Relaxed structures from a DFT study of the reaction O-H* + O-Ta(NtBu)(NMe2)2* → (O)2Ta(NtBu)(NMe2)* + HNMe2 (later ligand exchange; following O-H* + Ta(NtBu)(NMe2)3 → O-Ta(NtBu)(NMe2)2* + HNMe2; the grafted Ta is bonded to one O of the surface) on amorphous SiO2 with 4.1 OH per nm²

They can include metastable forms, forms that only their symmetry keeps from distorting, and reference structures, such as a clean host or a free molecule. Many lattices were held, and may come from another functional. Learned potentials proposed many of the starting structures, and made any amorphous part.

A slab (8 C, 32 H, 3 N, 60 O, 29 Si and 1 Ta atoms), relaxed in r2SCAN+rVV10 with the first 34 atoms held:
133
Lattice="12.0481 0 0 -0.1842 12.0409 0 0 0 27.5" pbc="T T F"
H 6.495 8.504 6
H 1.397 2.37 6.221
H 5.891 4.253 6.189
H 11.44 11.547 6.235
O 0.269 11.591 6.618
O 0.771 2.226 6.933
O 8.161 3.645 7.092
H 10.633 4.226 7.212
Si 6.606 3.958 7.436
Si 6.571 8.685 7.449
Si 0.771 0.764 7.654
O 7.192 10.182 7.743
H 2.94 4.14 7.884
Si 9.444 3.98 8.027
O 5.941 2.668 8.148
O 7.549 7.546 8.092
O 5.076 8.57 8.086
O 2.237 0.405 8.21
O 6.488 5.182 8.481
O 9.145 0.083 8.704
O 11.695 0.874 8.784
O 9.067 5.368 8.81
O 3.884 10.753 8.875
O 9.703 2.679 8.951
Si 7.654 6.183 8.968
Si 7.948 10.878 9
Si 3.326 0.06 9.347
Si 10.2 1.178 9.301
Si 4.285 9.267 9.312
O 8.806 9.659 9.647
O 2.968 8.441 9.835
O 6.863 11.426 10.101
O 5.329 9.28 10.562
O 2.308 11.819 10.685
Si 3.017 4.298 9.326
O 3.025 5.895 9.453
O 4.474 1.163 9.662
Si 5.364 2.517 9.669
O 4.382 3.748 9.991
O 1.803 3.598 10.142
O 7.334 6.41 10.544
Si 2.85 7.019 10.569
O 6.527 2.636 10.811
O 10.35 1.089 10.901
Si 9.192 9.478 11.219
O 1.402 6.781 11.26
O 11.728 3.274 11.535
O 10.682 9.991 11.496
O 4.127 7.031 11.584
O 9.053 3.192 11.749
Si 1.295 3.31 11.655
O 9.001 7.964 11.729
Si 7.107 11.499 11.705
Si 10.455 2.361 11.909
Si 4.956 8.404 11.911
O 7.969 0.872 12.023
Si 7.624 2.445 11.992
Si 7.655 7.087 11.972
Si 2.003 0.281 12.137
O 8.17 10.365 12.104
O 1.949 1.915 12.2
O 0.324 11.79 12.35
O 6.404 8.003 12.481
O 1.685 4.569 12.635
Si 1.155 6.115 12.725
O 5.856 11.368 12.729
Si 11.442 10.564 12.801
O 3.978 9.266 12.86
O 7.921 6.081 13.21
O 11.678 6.159 13.288
O 0.259 9.31 13.338
O 2.742 11.615 13.272
O 10.714 1.834 13.404
O 7.182 2.778 13.518
O 1.951 7.149 13.71
O 10.401 11.204 13.883
Si 3.356 10.274 13.964
Si 1.159 8.43 14.365
Si 5.929 11.347 14.38
Si 10.356 0.677 14.478
H 2.48 2.677 14.567
H 8.035 10.713 14.724
O 8.769 0.863 14.774
Si 7.466 1.849 14.847
H 3.457 4.999 14.84
Si 11.243 6.477 14.847
Si 8.148 6.562 14.761
O 9.709 6.947 14.897
O 2.285 9.467 14.889
O 7.142 10.379 14.882
O 4.558 10.725 14.937
O 6.237 0.8 14.96
H 4.064 1.973 14.959
H 7.182 8.664 15.029
H 5.029 4.31 15.282
O 7.177 7.721 15.282
C 3.119 2.326 15.379
O 0.116 7.733 15.399
C 4.059 4.632 15.675
O 11.46 5.167 15.743
O 11.277 0.781 15.783
O 7.78 5.335 15.792
H 2.622 1.484 15.871
H 7.709 3.725 15.987
O 7.545 2.769 16.151
H 11.358 1.592 16.341
H 7.012 5.579 16.324
C 3.357 3.463 16.378
H 4.212 5.463 16.373
N 2.077 3.891 16.877
H 5.186 2.617 17.192
Ta 0.405 4.359 17.217
C 4.213 2.966 17.547
H 9.707 3.68 17.722
N 11.564 2.666 17.853
H 9.571 1.954 17.998
H 3.711 2.141 18.06
H 1.165 1.422 18.21
C 10.167 2.839 18.256
H 4.373 3.771 18.272
H 11.636 0.636 18.439
H 10.482 5.88 18.515
C 0.149 1.568 18.579
N 0.537 5.68 18.665
H 11.345 7.38 18.874
H 2.59 5.743 19.031
C 11.331 6.299 19.071
H 1.771 7.318 19.147
H 10.071 3.017 19.337
C 1.679 6.243 19.357
H 0.193 1.781 19.656
H 11.133 6.145 20.141
H 1.579 6.124 20.445

A slab (8 C, 32 H, 3 N, 60 O, 29 Si and 1 Ta atoms), relaxed in r2SCAN+rVV10 with the first 34 atoms held:
133
Lattice="12.0481 0 0 -0.1842 12.0409 0 0 0 27.5" pbc="T T F"
H 6.495 8.504 6
H 1.397 2.37 6.221
H 5.891 4.253 6.189
H 11.44 11.547 6.235
O 0.269 11.591 6.618
O 0.771 2.226 6.933
O 8.161 3.645 7.092
H 10.633 4.226 7.212
Si 6.606 3.958 7.436
Si 6.571 8.685 7.449
Si 0.771 0.764 7.654
O 7.192 10.182 7.743
H 2.94 4.14 7.884
Si 9.444 3.98 8.027
O 5.941 2.668 8.148
O 7.549 7.546 8.092
O 5.076 8.57 8.086
O 2.237 0.405 8.21
O 6.488 5.182 8.481
O 9.145 0.083 8.704
O 11.695 0.874 8.784
O 9.067 5.368 8.81
O 3.884 10.753 8.875
O 9.703 2.679 8.951
Si 7.654 6.183 8.968
Si 7.948 10.878 9
Si 3.326 0.06 9.347
Si 10.2 1.178 9.301
Si 4.285 9.267 9.312
O 8.806 9.659 9.647
O 2.968 8.441 9.835
O 6.863 11.426 10.101
O 5.329 9.28 10.562
O 2.308 11.819 10.685
Si 3.021 4.291 9.326
O 3.031 5.888 9.446
O 4.472 1.161 9.659
Si 5.367 2.511 9.668
O 4.386 3.743 9.994
O 1.807 3.59 10.146
O 7.32 6.418 10.537
Si 2.859 7.015 10.558
O 6.531 2.612 10.803
O 10.34 1.09 10.903
O 1.403 6.783 11.236
Si 9.195 9.474 11.217
O 11.72 3.271 11.527
O 10.675 10.006 11.513
O 4.135 7.023 11.574
Si 1.285 3.307 11.656
O 9.004 7.959 11.714
Si 7.102 11.487 11.706
O 9.033 3.18 11.767
Si 10.442 2.362 11.914
Si 4.963 8.396 11.909
Si 7.604 2.431 12.01
Si 7.661 7.078 11.966
Si 2.002 0.279 12.141
O 7.957 0.856 12.059
O 8.166 10.351 12.105
O 1.947 1.919 12.22
O 0.326 11.79 12.38
O 6.406 7.984 12.497
O 1.672 4.579 12.625
Si 1.157 6.133 12.703
O 5.853 11.311 12.719
O 3.967 9.25 12.847
Si 11.4 10.597 12.833
O 7.958 6.038 13.162
O 11.69 6.177 13.282
O 2.76 11.619 13.267
O 10.716 1.851 13.408
O 0.195 9.335 13.4
O 7.106 2.776 13.51
O 1.95 7.181 13.677
O 10.329 11.258 13.877
Si 3.367 10.269 13.953
Si 1.158 8.451 14.362
Si 5.952 11.271 14.372
Si 10.311 0.73 14.508
H 8.018 10.405 14.5
H 3.117 4.059 14.563
Si 8.281 6.407 14.725
Si 11.226 6.552 14.819
O 9.732 7.15 14.766
O 6.228 0.726 14.934
O 8.76 1.041 14.863
Si 7.355 1.882 14.874
O 2.284 9.482 14.879
O 7.132 10.259 14.858
O 4.569 10.675 14.937
H 2.583 1.682 15.059
H 7.029 8.238 15.163
O 7.138 7.306 15.405
O 0.172 7.714 15.425
C 2.938 4.286 15.619
O 8.433 5.033 15.593
O 11.275 5.221 15.727
H 2.563 5.318 15.679
O 11.278 0.794 15.782
H 9.36 4.823 15.807
C 2.449 1.966 16.111
H 7.511 3.711 16.073
O 7.154 2.804 16.165
N 1.989 3.342 16.21
H 3.898 4.251 16.15
H 11.317 1.592 16.374
H 1.725 1.293 16.568
H 3.421 1.853 16.608
Ta 0.408 4.194 16.958
H 9.379 1.145 17.666
N 11.495 2.855 17.701
H 11.684 0.228 18.254
H 8.866 2.713 18.296
H 3.13 5.079 18.304
N 1.068 5.47 18.297
C 9.444 1.815 18.526
H 11.102 6.054 18.555
H 2.692 6.768 18.634
C 10.899 2.171 18.839
C 2.403 5.722 18.801
H 0.24 7.347 18.787
C 0.051 6.278 18.955
C 11.703 0.895 19.119
H 0.696 1.145 19.344
H 8.98 1.317 19.383
H 10.356 3.987 19.897
H 2.458 5.527 19.882
H 11.28 0.363 19.976
H 0.022 6.089 20.037
C 10.949 3.084 20.068
H 11.981 3.38 20.28
H 10.545 2.572 20.945

A slab (8 C, 32 H, 3 N, 60 O, 29 Si and 1 Ta atoms), relaxed in r2SCAN+rVV10 with the first 34 atoms held:
133
Lattice="12.0481 0 0 -0.1842 12.0409 0 0 0 27.5" pbc="T T F"
H 6.495 8.504 6
H 1.397 2.37 6.221
H 5.891 4.253 6.189
H 11.44 11.547 6.236
O 0.269 11.59 6.618
O 0.771 2.226 6.933
O 8.161 3.645 7.092
H 10.634 4.226 7.212
Si 6.606 3.958 7.436
Si 6.571 8.685 7.449
Si 0.771 0.764 7.654
O 7.192 10.182 7.744
H 2.94 4.14 7.884
Si 9.444 3.98 8.027
O 5.941 2.668 8.148
O 7.549 7.546 8.092
O 5.076 8.57 8.086
O 2.237 0.405 8.21
O 6.488 5.182 8.481
O 9.145 0.083 8.704
O 11.695 0.874 8.784
O 9.067 5.368 8.81
O 3.884 10.753 8.875
O 9.703 2.679 8.951
Si 7.654 6.183 8.968
Si 7.948 10.878 9
Si 3.326 0.06 9.346
Si 10.2 1.178 9.301
Si 4.285 9.267 9.312
O 8.806 9.659 9.647
O 2.968 8.441 9.835
O 6.863 11.426 10.101
O 5.329 9.28 10.562
O 2.308 11.819 10.685
Si 3.019 4.298 9.326
O 3.032 5.895 9.449
O 4.474 1.161 9.66
Si 5.365 2.514 9.67
O 4.382 3.744 9.993
O 1.8 3.604 10.143
O 7.314 6.42 10.534
Si 2.858 7.017 10.566
O 6.526 2.62 10.812
O 10.344 1.093 10.903
Si 9.195 9.473 11.217
O 1.409 6.779 11.257
O 11.719 3.283 11.532
O 10.679 9.995 11.511
O 4.135 7.028 11.58
Si 1.287 3.314 11.654
O 8.998 7.958 11.711
Si 7.106 11.491 11.706
O 9.037 3.184 11.771
Si 10.448 2.365 11.911
Si 4.959 8.403 11.913
Si 7.608 2.435 12.01
Si 7.651 7.084 11.961
Si 2.003 0.281 12.139
O 7.961 0.861 12.05
O 8.173 10.358 12.106
O 1.939 1.916 12.194
O 0.327 11.785 12.372
O 6.405 7.998 12.496
O 1.684 4.57 12.637
Si 1.17 6.122 12.726
O 5.86 11.325 12.727
Si 11.42 10.579 12.824
O 3.969 9.26 12.854
O 7.933 6.044 13.161
O 11.698 6.161 13.299
O 2.755 11.622 13.27
O 10.722 1.843 13.404
O 0.221 9.32 13.381
O 7.13 2.769 13.523
O 1.959 7.173 13.697
O 10.363 11.237 13.887
Si 3.363 10.278 13.96
Si 1.168 8.445 14.369
Si 5.953 11.277 14.378
Si 10.334 0.71 14.494
H 2.498 2.654 14.528
H 8.016 10.406 14.514
Si 8.252 6.453 14.714
O 9.712 7.184 14.726
O 8.779 0.99 14.847
H 3.39 4.989 14.792
Si 11.201 6.573 14.811
Si 7.398 1.864 14.873
O 2.285 9.486 14.888
O 7.127 10.254 14.861
O 4.567 10.691 14.941
O 6.253 0.727 14.956
H 4.03 1.969 15.113
H 7.012 8.297 15.145
C 3.048 2.34 15.417
H 4.936 4.354 15.389
O 7.12 7.364 15.39
O 0.153 7.726 15.421
O 8.403 5.096 15.613
C 3.931 4.672 15.686
O 11.287 0.803 15.783
H 9.345 4.886 15.76
O 11.184 5.259 15.756
H 2.5 1.52 15.892
H 7.556 3.72 16.048
O 7.284 2.786 16.178
H 11.303 1.608 16.343
C 3.197 3.52 16.381
H 4.027 5.532 16.355
N 1.88 3.95 16.779
Ta 0.233 4.431 17.193
H 4.981 2.765 17.355
C 3.972 3.083 17.629
N 11.428 2.76 17.91
H 9.58 3.812 17.928
H 9.427 2.07 18.069
H 3.462 2.25 18.121
H 1.029 1.491 18.163
H 4.047 3.909 18.341
H 11.505 0.717 18.448
C 10.049 2.923 18.372
C 0.034 1.64 18.582
N 0.465 5.784 18.591
H 10.4 5.94 18.621
H 2.542 5.926 18.736
H 11.259 7.456 18.909
H 1.676 7.461 18.971
C 11.285 6.375 19.104
C 1.652 6.38 19.169
H 9.994 3.023 19.465
H 0.128 1.83 19.66
H 11.181 6.216 20.186
H 1.676 6.241 20.259

A slab (8 C, 32 H, 3 N, 60 O, 29 Si and 1 Ta atoms), relaxed in r2SCAN+rVV10 with the first 34 atoms held:
133
Lattice="12.0481 0 0 -0.1842 12.0409 0 0 0 27.5" pbc="T T F"
H 6.495 8.504 6
H 1.397 2.37 6.221
H 5.891 4.253 6.189
H 11.44 11.547 6.235
O 0.269 11.591 6.618
O 0.771 2.226 6.933
O 8.161 3.645 7.092
H 10.633 4.226 7.212
Si 6.606 3.958 7.436
Si 6.571 8.685 7.449
Si 0.771 0.764 7.654
O 7.192 10.182 7.743
H 2.94 4.14 7.884
Si 9.444 3.98 8.027
O 5.941 2.668 8.148
O 7.549 7.546 8.092
O 5.076 8.57 8.086
O 2.237 0.405 8.21
O 6.488 5.182 8.481
O 9.145 0.083 8.704
O 11.695 0.874 8.784
O 9.067 5.368 8.81
O 3.884 10.753 8.875
O 9.703 2.679 8.951
Si 7.654 6.183 8.968
Si 7.948 10.878 9
Si 3.326 0.06 9.347
Si 10.2 1.178 9.301
Si 4.285 9.267 9.312
O 8.806 9.659 9.647
O 2.968 8.441 9.835
O 6.863 11.426 10.101
O 5.329 9.28 10.562
O 2.308 11.819 10.685
Si 3.02 4.298 9.326
O 3.031 5.895 9.45
O 4.474 1.161 9.66
Si 5.366 2.513 9.669
O 4.383 3.744 9.993
O 1.803 3.603 10.144
O 7.313 6.42 10.534
Si 2.857 7.017 10.566
O 6.528 2.619 10.811
O 10.344 1.093 10.903
Si 9.195 9.474 11.217
O 1.408 6.779 11.258
O 11.721 3.282 11.531
O 10.678 9.998 11.511
O 4.133 7.03 11.581
Si 1.288 3.314 11.655
O 8.998 7.958 11.71
Si 7.106 11.491 11.706
O 9.038 3.184 11.77
Si 10.449 2.365 11.911
Si 4.959 8.404 11.913
O 7.963 0.86 12.05
Si 7.609 2.434 12.01
Si 7.651 7.085 11.961
Si 2.004 0.282 12.139
O 8.172 10.357 12.107
O 1.942 1.917 12.198
O 0.328 11.787 12.371
O 6.405 7.999 12.495
O 1.683 4.572 12.638
Si 1.169 6.123 12.727
O 5.86 11.327 12.727
Si 11.42 10.582 12.824
O 3.97 9.262 12.854
O 7.932 6.045 13.161
O 11.697 6.163 13.302
O 2.757 11.624 13.27
O 10.724 1.844 13.404
O 0.224 9.323 13.377
O 7.131 2.768 13.523
O 1.958 7.174 13.698
O 10.365 11.238 13.889
Si 3.365 10.28 13.96
Si 1.169 8.448 14.368
Si 5.955 11.277 14.379
Si 10.337 0.713 14.495
H 8.015 10.4 14.503
H 2.462 2.61 14.587
H 3.397 4.953 14.713
Si 8.251 6.455 14.713
O 9.709 7.188 14.723
O 8.781 0.992 14.846
Si 11.199 6.581 14.812
Si 7.4 1.863 14.874
O 2.286 9.488 14.888
O 7.128 10.253 14.86
O 4.568 10.693 14.942
O 6.255 0.727 14.958
H 4.024 1.971 15.145
H 7.012 8.3 15.145
H 4.944 4.353 15.337
O 7.119 7.366 15.388
O 0.152 7.734 15.42
C 3.048 2.344 15.469
C 3.94 4.684 15.622
O 8.402 5.098 15.612
O 11.29 0.809 15.784
H 9.344 4.893 15.765
O 11.184 5.274 15.765
H 2.529 1.538 15.997
H 7.557 3.721 16.047
O 7.288 2.787 16.177
H 4.036 5.577 16.245
H 11.33 1.624 16.327
C 3.213 3.567 16.376
N 1.901 4.012 16.775
Ta 0.254 4.476 17.203
H 5.001 2.827 17.354
C 4.006 3.185 17.631
N 11.466 2.788 17.899
H 9.613 3.828 17.883
H 9.467 2.085 18.02
H 1.072 1.528 18.174
H 3.488 2.397 18.184
C 10.078 2.941 18.335
H 4.119 4.05 18.29
H 11.548 0.743 18.432
C 0.069 1.67 18.577
N 0.493 5.834 18.601
H 2.573 5.981 18.717
H 10.428 5.98 18.688
H 1.709 7.518 18.945
H 11.287 7.509 18.907
C 11.324 6.434 19.132
C 1.688 6.439 19.156
H 10 3.039 19.427
H 0.145 1.857 19.657
H 1.726 6.313 20.248
H 11.253 6.306 20.22

A slab (8 C, 32 H, 3 N, 60 O, 29 Si and 1 Ta atoms), relaxed in r2SCAN+rVV10 with the first 34 atoms held:
133
Lattice="12.0481 0 0 -0.1842 12.0409 0 0 0 27.5" pbc="T T F"
H 6.495 8.504 6
H 1.397 2.37 6.221
H 5.891 4.253 6.189
H 11.44 11.547 6.236
O 0.269 11.59 6.618
O 0.771 2.226 6.933
O 8.161 3.645 7.092
H 10.634 4.226 7.212
Si 6.606 3.958 7.436
Si 6.571 8.685 7.449
Si 0.771 0.764 7.654
O 7.192 10.182 7.744
H 2.94 4.14 7.884
Si 9.444 3.98 8.027
O 5.941 2.668 8.148
O 7.549 7.546 8.092
O 5.076 8.57 8.086
O 2.237 0.405 8.21
O 6.488 5.182 8.481
O 9.145 0.083 8.704
O 11.695 0.874 8.784
O 9.067 5.368 8.81
O 3.884 10.753 8.875
O 9.703 2.679 8.951
Si 7.654 6.183 8.968
Si 7.948 10.878 9
Si 3.326 0.06 9.346
Si 10.2 1.178 9.301
Si 4.285 9.267 9.312
O 8.806 9.659 9.647
O 2.968 8.441 9.835
O 6.863 11.426 10.101
O 5.329 9.28 10.562
O 2.308 11.819 10.685
Si 3.019 4.292 9.327
O 3.034 5.889 9.447
O 4.474 1.16 9.661
Si 5.368 2.512 9.67
O 4.382 3.74 9.996
O 1.802 3.595 10.146
O 7.314 6.422 10.534
Si 2.862 7.015 10.559
O 6.53 2.618 10.81
O 10.343 1.091 10.904
O 1.409 6.781 11.242
Si 9.195 9.473 11.216
O 11.721 3.271 11.547
O 10.679 9.998 11.506
O 4.136 7.024 11.576
Si 1.288 3.309 11.657
O 9 7.958 11.714
Si 7.102 11.487 11.707
O 9.036 3.177 11.783
Si 10.445 2.355 11.923
Si 4.96 8.4 11.911
Si 7.604 2.431 12.016
Si 7.653 7.083 11.962
Si 2.002 0.277 12.141
O 7.957 0.857 12.053
O 8.17 10.354 12.105
O 1.945 1.915 12.214
O 0.326 11.785 12.377
O 6.404 7.993 12.499
O 1.683 4.575 12.631
Si 1.167 6.128 12.709
O 5.855 11.315 12.725
O 3.962 9.253 12.847
Si 11.41 10.582 12.825
O 7.94 6.038 13.155
O 11.693 6.175 13.273
O 2.755 11.62 13.274
O 10.719 1.834 13.417
O 0.21 9.323 13.384
O 7.11 2.767 13.521
O 1.957 7.173 13.687
O 10.341 11.235 13.875
Si 3.361 10.268 13.957
Si 1.161 8.442 14.363
Si 5.947 11.269 14.377
Si 10.308 0.701 14.507
H 2.704 3.176 14.546
H 8.011 10.403 14.507
Si 8.263 6.421 14.713
O 9.72 7.153 14.743
O 8.751 0.994 14.841
Si 11.214 6.556 14.802
O 6.222 0.723 14.948
Si 7.365 1.862 14.876
O 2.279 9.48 14.884
O 7.125 10.254 14.863
O 4.564 10.673 14.94
H 1.074 2.661 15.009
H 7.018 8.256 15.16
C 2.098 2.812 15.383
O 7.129 7.323 15.399
O 0.157 7.712 15.415
O 8.417 5.048 15.585
H 2.48 1.829 15.691
H 9.354 4.838 15.744
O 11.253 5.206 15.693
O 11.25 0.777 15.797
H 7.532 3.702 16.066
H 4.043 4.543 16.119
O 7.233 2.776 16.183
H 11.262 1.565 16.412
N 2.122 3.759 16.497
C 3.471 4.073 16.931
Ta 0.354 4.344 17.059
H 4.006 3.159 17.221
N 11.489 2.676 17.769
H 9.697 3.815 17.804
H 3.435 4.753 17.781
H 1.121 1.464 18.144
H 9.48 2.103 18.143
H 1.882 7.836 18.164
C 10.155 2.953 18.307
N 0.663 5.476 18.382
H 11.418 7.806 18.387
H 11.617 0.728 18.578
C 0.136 1.668 18.569
C 1.964 7.363 19.146
H 2.881 6.768 19.167
H 10.19 3.175 19.382
C 0.741 6.476 19.411
C 11.515 7.327 19.365
H 10.635 6.702 19.537
H 0.263 2.006 19.607
H 2.043 8.145 19.906
H 11.542 8.106 20.134
H 1.77 5.169 20.803
C 0.872 5.792 20.775
H 0.004 5.154 20.963
H 0.938 6.535 21.576

A slab (8 C, 32 H, 3 N, 60 O, 29 Si and 1 Ta atoms), relaxed in r2SCAN+rVV10 with the first 34 atoms held:
133
Lattice="12.0481 0 0 -0.1842 12.0409 0 0 0 27.5" pbc="T T F"
H 6.495 8.504 6
H 1.397 2.37 6.221
H 5.891 4.253 6.189
H 11.44 11.547 6.236
O 0.269 11.59 6.618
O 0.771 2.226 6.933
O 8.161 3.645 7.092
H 10.634 4.226 7.212
Si 6.606 3.958 7.436
Si 6.571 8.685 7.449
Si 0.771 0.764 7.654
O 7.192 10.182 7.744
H 2.94 4.14 7.884
Si 9.444 3.98 8.027
O 5.941 2.668 8.148
O 7.549 7.546 8.092
O 5.076 8.57 8.086
O 2.237 0.405 8.21
O 6.488 5.182 8.481
O 9.145 0.083 8.704
O 11.695 0.874 8.784
O 9.067 5.368 8.81
O 3.884 10.753 8.875
O 9.703 2.679 8.951
Si 7.654 6.183 8.968
Si 7.948 10.878 9
Si 3.326 0.06 9.346
Si 10.2 1.178 9.301
Si 4.285 9.267 9.312
O 8.806 9.659 9.647
O 2.968 8.441 9.835
O 6.863 11.426 10.101
O 5.329 9.28 10.562
O 2.308 11.819 10.685
Si 3.032 4.289 9.312
O 3.059 5.887 9.412
O 4.467 1.162 9.655
Si 5.359 2.511 9.663
O 4.389 3.747 9.994
O 1.818 3.559 10.098
O 7.319 6.418 10.535
Si 2.855 7.003 10.528
O 6.504 2.597 10.808
O 10.323 1.105 10.899
O 1.376 6.741 11.144
Si 9.152 9.5 11.252
O 11.705 3.31 11.423
Si 1.271 3.296 11.599
O 4.116 7.012 11.563
O 8.982 3.218 11.695
O 8.986 7.972 11.719
O 10.571 10.087 11.711
Si 7.057 11.505 11.711
Si 10.409 2.435 11.83
Si 4.951 8.382 11.903
Si 7.581 2.441 12.007
Si 7.655 7.074 11.968
Si 1.977 0.255 12.139
O 7.934 0.864 12.076
O 8.078 10.338 12.122
O 1.889 1.897 12.198
O 0.317 11.747 12.408
O 6.385 7.958 12.503
O 1.694 4.562 12.557
Si 1.137 6.106 12.619
O 5.79 11.348 12.71
O 3.961 9.234 12.849
Si 11.345 10.666 13.016
O 7.966 6.029 13.154
O 11.681 6.079 13.202
O 10.667 1.982 13.328
O 2.715 11.584 13.283
O 7.088 2.808 13.505
O 1.9 7.212 13.549
O 0.025 9.353 13.644
Si 3.321 10.22 13.958
O 10.464 11.495 14.138
Si 1.083 8.361 14.394
Si 5.89 11.293 14.362
Si 10.321 1.031 14.578
H 3.08 4.029 14.611
H 7.98 10.538 14.619
H 2.033 2.619 14.736
Si 8.306 6.349 14.723
Si 11.265 6.26 14.792
O 9.807 6.959 14.811
O 6.188 0.748 14.919
O 8.734 1.139 14.894
Si 7.297 1.924 14.882
O 2.244 9.401 14.873
O 7.078 10.296 14.863
O 4.515 10.676 14.938
H 7.079 8.223 15.108
C 2.66 3.308 15.322
O 7.219 7.313 15.41
O 0.23 7.419 15.423
O 11.237 4.809 15.493
O 8.358 4.959 15.575
H 3.497 2.726 15.741
O 11.19 1.664 15.767
H 9.282 4.698 15.751
H 7.39 3.725 16.111
O 7.025 2.817 16.183
N 1.884 3.967 16.361
H 2.95 5.779 16.424
Ta 0.051 3.29 16.583
H 1.462 0.872 16.765
C 2.649 4.957 17.089
N 1.11 1.42 17.55
H 3.57 4.524 17.508
H 11.389 0.274 17.639
H 3.039 2.237 17.839
H 2.049 5.368 17.901
H 9.862 5.881 18.039
N 11.552 3.839 18.173
C 0.167 0.553 18.289
H 8.932 4.402 18.347
C 2.256 1.752 18.418
H 0.489 11.696 18.658
C 9.613 5.131 18.794
H 2.663 0.851 18.891
H 11.825 1.121 19.134
H 1.912 2.442 19.19
H 0.022 6.252 19.206
C 10.885 4.44 19.298
H 9.091 5.631 19.616
H 9.87 2.612 19.876
C 11.819 5.475 19.933
C 10.519 3.367 20.327
H 0.698 5 20.266
H 11.419 2.875 20.707
H 11.342 5.948 20.797
H 9.992 3.814 21.176

A slab (8 C, 32 H, 3 N, 60 O, 29 Si and 1 Ta atoms), relaxed in r2SCAN+rVV10 with the first 34 atoms held:
133
Lattice="12.0481 0 0 -0.1842 12.0409 0 0 0 27.5" pbc="T T F"
H 6.495 8.504 6
H 1.397 2.37 6.221
H 5.891 4.253 6.189
H 11.44 11.547 6.235
O 0.269 11.591 6.618
O 0.771 2.226 6.933
O 8.161 3.645 7.092
H 10.633 4.226 7.212
Si 6.606 3.958 7.436
Si 6.571 8.685 7.449
Si 0.771 0.764 7.654
O 7.192 10.182 7.743
H 2.94 4.14 7.884
Si 9.444 3.98 8.027
O 5.941 2.668 8.148
O 7.549 7.546 8.092
O 5.076 8.57 8.086
O 2.237 0.405 8.21
O 6.488 5.182 8.481
O 9.145 0.083 8.704
O 11.695 0.874 8.784
O 9.067 5.368 8.81
O 3.884 10.753 8.875
O 9.703 2.679 8.951
Si 7.654 6.183 8.968
Si 7.948 10.878 9
Si 3.326 0.06 9.347
Si 10.2 1.178 9.301
Si 4.285 9.267 9.312
O 8.806 9.659 9.647
O 2.968 8.441 9.835
O 6.863 11.426 10.101
O 5.329 9.28 10.562
O 2.308 11.819 10.685
Si 3.02 4.297 9.326
O 3.034 5.894 9.449
O 4.474 1.161 9.66
Si 5.366 2.513 9.669
O 4.383 3.743 9.993
O 1.803 3.603 10.144
O 7.314 6.419 10.534
Si 2.858 7.017 10.565
O 6.529 2.619 10.81
O 10.344 1.092 10.903
Si 9.196 9.473 11.217
O 1.41 6.777 11.255
O 11.722 3.28 11.53
O 10.679 9.996 11.511
O 4.135 7.028 11.579
Si 1.289 3.312 11.655
O 8.999 7.958 11.711
Si 7.106 11.49 11.706
O 9.038 3.183 11.771
Si 10.449 2.364 11.911
Si 4.959 8.403 11.912
O 7.963 0.86 12.05
Si 7.609 2.434 12.01
Si 7.651 7.084 11.961
Si 2.004 0.281 12.14
O 8.173 10.357 12.106
O 1.942 1.916 12.198
O 0.329 11.784 12.373
O 6.406 8 12.495
O 1.684 4.57 12.636
Si 1.171 6.122 12.724
O 5.86 11.325 12.726
Si 11.421 10.579 12.825
O 3.97 9.261 12.853
O 7.932 6.045 13.162
O 11.698 6.163 13.297
O 2.758 11.623 13.27
O 10.726 1.841 13.403
O 0.22 9.319 13.381
O 7.129 2.768 13.522
O 1.96 7.174 13.695
O 10.362 11.236 13.886
Si 3.365 10.278 13.96
Si 1.169 8.444 14.369
Si 5.955 11.275 14.378
Si 10.336 0.71 14.494
H 8.014 10.397 14.495
H 2.415 2.524 14.638
H 3.339 4.867 14.678
Si 8.254 6.454 14.714
O 9.713 7.185 14.724
O 8.781 0.993 14.847
Si 11.202 6.574 14.809
Si 7.398 1.863 14.872
O 2.285 9.486 14.887
O 7.13 10.254 14.859
O 4.568 10.691 14.941
O 6.254 0.725 14.956
H 7.019 8.302 15.149
H 3.992 1.91 15.18
H 4.903 4.299 15.292
O 7.124 7.367 15.391
O 0.155 7.725 15.421
C 3.021 2.285 15.514
C 3.902 4.632 15.584
O 8.405 5.097 15.612
O 11.291 0.8 15.781
H 9.347 4.885 15.754
O 11.187 5.26 15.753
H 7.553 3.721 16.046
H 2.517 1.491 16.074
O 7.283 2.787 16.175
H 4.001 5.545 16.179
H 11.325 1.611 16.333
C 3.196 3.533 16.384
N 1.888 3.984 16.793
Ta 0.237 4.455 17.201
H 5.006 2.826 17.347
C 4.016 3.19 17.633
H 9.568 3.792 17.837
N 11.433 2.775 17.896
H 9.44 2.049 17.989
H 1.048 1.537 18.219
H 3.51 2.419 18.221
C 10.035 2.916 18.306
H 4.141 4.076 18.263
H 11.527 0.735 18.448
C 0.034 1.67 18.597
N 0.444 5.815 18.6
H 10.376 5.913 18.653
H 2.519 5.99 18.757
H 1.632 7.522 18.93
H 11.197 7.455 18.922
C 11.254 6.377 19.123
C 1.62 6.448 19.165
H 9.936 3.024 19.395
H 0.082 1.867 19.677
H 11.165 6.221 20.207
H 1.634 6.346 20.26
